r2SCAN gives a Hg substitutional on Na in CsNaSe (space group P4/nmm, No. 129) (sublattice concentration 1/8) a lattice constant a of 4.987 Å, a lattice constant c of 8.195 Å, a mean distance from the doped site to its 4 nearest neighbours of 3.057 Å and a change in volume per atom of 0.748 %.
PET-OMat-S (machine-learned potential) gives the (101) surface of Sc3RhNi2 (space group P4/mmm) (9.0 Å film) a surface energy of 1.6 J/m2.